Formula, Space group, Theory, Cell volume per atom [Å^3/atom]
ordered HgS0.25Te0.25Se0.5, "Cm, #8", PET-OMat-S+D3(BJ) (machine-learned potential), 29.8
Au1 O1 Se1 Y1, "Cmme, #67", HSE, 18.8